Computed values

crystal	functional	remark	result
K (110) on a CaF2 (110) (fluorite type) substrate	r2SCAN+rVV10	this method failed a lab check: a work of adhesion's change between two substrates	work of separation 0.37 J/m²; work of adhesion (at most twice the metal's surface energy) 0.26 J/m²; contact angle 0 degrees
Cu (001) on a HfGeO4 (001) (scheelite type) substrate	r2SCAN+rVV10	this method failed a lab check: a work of adhesion's change between two substrates	work of separation 1.08 J/m²; work of adhesion (at most twice the metal's surface energy) 1.08 J/m²; contact angle 118 degrees
film of hexagonal MoTe2 (0001) on tetragonal YVO4 (100)	r2SCAN+rVV10	-	work of separation 0.38 J/m²; shortest distance across 3.12 Å; interface dipole -0.24 eV
film of hexagonal VB2 (10-11) on tetragonal KN3 (112)	r2SCAN+rVV10	this method failed a lab check: work of separation	work of separation 0.52 J/m²
P-4m2 Ga2AsP(100) [zincblende (110)] on Pm-3m ScF3(110)	r2SCAN+rVV10	-	work of separation 0.95 J/m²; shortest distance across 1.99 Å; interface dipole -1.35 eV
Bi (0001) on an YB2 (10−11) (aluminium diboride type) substrate	r2SCAN+rVV10	this method failed its lab check	work of separation 1.29 J/m²; work of adhesion (at most twice the metal's surface energy) 0.62 J/m²; contact angle 0 degrees
film of hexagonal La (0001) on tetragonal Mo2N (101)	r2SCAN+rVV10	-	work of separation 3.27 J/m²; shortest distance across 2.34 Å; contact potential -0.62 eV
film of cubic Nb3Al2C (110) on trigonal SiTe2 (0001)	r2SCAN+rVV10	-	work of separation 2.08 J/m²; shortest distance across 2.59 Å; contact potential -1.08 eV
Pb (111) on an In2O3 (110) (bixbyite structure) substrate	r2SCAN+rVV10	this method failed a lab check: a work of adhesion's change between two substrates	work of separation 1.02 J/m²; work of adhesion (at most twice the metal's surface energy) 0.93 J/m²; contact angle 0 degrees
film of rhombohedral LiPb (11-20) on orthorhombic Zn2SnO4 (010) [spinel (110)]	r2SCAN+rVV10	this method failed a lab check: work of separation	work of separation 2.10 J/m²
film of cubic AlAs (110) on cubic Ge (110)	r2SCAN+rVV10	-	work of separation 2.11 J/m²; shortest distance across 2.47 Å; interface dipole -0.29 eV
TiN(001) on HfO2(210) (polar orthorhombic hafnia structure)	r2SCAN+rVV10	this method failed a lab check: a work of adhesion's change between two substrates	work of separation 1.21 J/m²; work of adhesion (at most twice the metal's surface energy) 1.21 J/m²; contact angle 109 degrees
film of cubic Ir (111) on rhombohedral BaGeF6 (11-20)	r2SCAN+rVV10	this method failed a lab check: work of separation	work of separation 0.47 J/m²
film of cubic ZrOS (110) on orthorhombic LaGaO3 (100)	r2SCAN+rVV10	-	work of separation 1.85 J/m²; shortest distance across 2.08 Å; interface dipole 1.58 eV
film of cubic HfW2 (110) on monoclinic Nb2O5 (100)	r2SCAN+rVV10	this method failed a lab check: work of separation	work of separation 3.25 J/m²
R-3m NaHF2(11-20) on R-3c InBO3(10-11)	r2SCAN+rVV10	-	work of separation 0.77 J/m²; shortest distance across 2.10 Å; interface dipole -1.43 eV
C2/c Pd5B2(100) on P21/c LaTaO4(001)	r2SCAN+rVV10	this method failed a lab check: work of separation	work of separation 1.16 J/m²
F-43m TaRuSb(110) on Fd-3m Si(110)	r2SCAN+rVV10	-	work of separation 2.71 J/m²; shortest distance across 2.48 Å; interface dipole -1.05 eV
Pnma Na2S5(110) on Pbam Ca2SnO4(010)	r2SCAN+rVV10	-	work of separation 0.62 J/m²; shortest distance across 2.21 Å; interface dipole 0.23 eV
film of orthorhombic TiGe2 (111) on hexagonal AlN (10-10)	r2SCAN+rVV10	this method failed a lab check: work of separation	work of separation 1.41 J/m²
Re(0001) on Ta-ended Ta2N(10−11) (ε-Fe2N structure)	r2SCAN+rVV10	-	work of separation 5.14 J/m²; work of adhesion (at most twice the metal's surface energy) 5.14 J/m²; contact angle 53 degrees; spacing 1.74 Å
film of hexagonal C (0001) on rhombohedral Ba3Nb2O8 (0001)	r2SCAN+rVV10	this method failed a lab check: work of separation	work of separation 0.32 J/m²
film of tetragonal Sn (100) on tetragonal AgGaSe2 (101)	r2SCAN+rVV10	this method failed a lab check: work of separation	work of separation 0.66 J/m²
film of rhombohedral Bi (0001) on tetragonal SnO (001)	r2SCAN+rVV10	this method failed a lab check: work of separation	work of separation 0.34 J/m²
film of cubic Pd (110) on tetragonal Nb3Si2 (110)	r2SCAN+rVV10	-	work of separation 5.31 J/m²; shortest distance across 2.26 Å; contact potential 0.26 eV
film of cubic Yb (100) on tetragonal SnO (001)	r2SCAN+rVV10	this method failed a lab check: work of separation	work of separation 0.74 J/m²
film of orthorhombic NiSi (001) on tetragonal HfO2 (001)	r2SCAN+rVV10	this method failed a lab check: work of separation	work of separation 1.66 J/m²
film of rhombohedral HgIn (11-20) on hexagonal BaAl2O4 (0001)	r2SCAN+rVV10	this method failed a lab check: work of separation	work of separation 0.93 J/m²
film of orthorhombic AlInN2 (100) [wurtzite (11-20)] on orthorhombic LaYO3 (110)	r2SCAN+rVV10	-	work of separation 2.43 J/m²; shortest distance across 1.77 Å; interface dipole 2.82 eV
film of tetragonal HfO2 (101) on 6H SiC (0001)B	r2SCAN+rVV10	-	work of separation 2.28 J/m²; shortest distance across 1.48 Å; interface dipole -0.98 eV
P4/mmm TiAlN2(001) [rock salt (100)] on P21/c MoO2(010)	r2SCAN+rVV10	-	work of separation 2.59 J/m²; shortest distance across 1.84 Å; contact potential -4.53 eV
film of tetragonal YSi2 (001) on cubic PbS (100)	r2SCAN+rVV10	this method failed a lab check: work of separation	work of separation 0.56 J/m²